Formula & Case & Method & Remark & Result \\
\hline
NH adsorbed on bare C54-TiSi2(001) & coverage 0.64 per nm², intact & r2SCAN+rVV10 & the thin slab distorts; the surface is metastable, as it has a lower form & shortest bond from adsorbate N to surface Ti 2.44 Å; shortest bond from adsorbate N to surface Si 1.83 Å; largest change in N-H bond length on adsorption -0.023 Å \\
adsorbed N$_2$H$_4$ on clean TiN(100) & undissociated, 0.86 molecules/nm² & r2SCAN+rVV10 & the program warned about an electronic state & shortest bond from adsorbate N to surface Ti 2.43 Å; largest change in N-N bond length on adsorption 0.013 Å; largest change in N-H bond length on adsorption 0.007 Å \\